According to PBEsol, tetragonal Co4Ga3Zn in #123 has a length of lattice vector a of 2.837 Å, a unit-cell parameter c of 11.33 Å, a mass density of 9.293 g/cm³, an avg. NN distance r_NN of 2.438 Å and a shortest nearest-neighbor distance of 2.418 Å.

According to LDA, neutral interstitial Hg (Hg_{i}) in triclinic AgF6Hg in #2 (supercell of 32 atoms) (remark: doubtful: the average over energy may be far from the value at the Fermi level itself, and can even change the other way) has a DOS within ~0.4 eV of E_F of 0.266 states/eV per atom.

At the optB86b-vdW level, a (001)-oriented surface of tetragonal GeNbNi in #139 (thickness t = 19.3 Å) shows a DOS within ~0.2 eV of E_F of 0.707 states/eV per atom.

According to r2SCAN, a vanadium atom occupying a Nb lattice site (site 2 of 2) in trigonal CMo2N3Nb2 in #156 (25% V doping) has a DOS within ~0.4 eV of E_F of 0.443 states/eV per atom.

At the PBEsol level, Sc2InN3 in Pmmn shows a calculated lowest direct bandgap of 0.963 eV.

According to r2SCAN, trigonal AuNiPtZn3Zr3 in #143 has a length of lattice vector a of 7.135 Å and a unit-cell parameter c of 3.465 Å.

According to HSE06, Al substituting for Si (next to 6 Co, 1 Mo and 6 Si) in MoCo3Si4 in R3 (1 in 16) (remark: doubtful: it includes the strain energy of another functional's geometry) has a substitution energy of 0.20 eV.

At the HSE06 level, a neutral vacancy on the W sublattice (V_{W}) in cubic NbW4Zr in #216 (24-atom supercell, referenced to the pure elements) (remark: doubtful: it includes the strain energy of another functional's geometry) shows a formation energy E_f of 4.03 eV.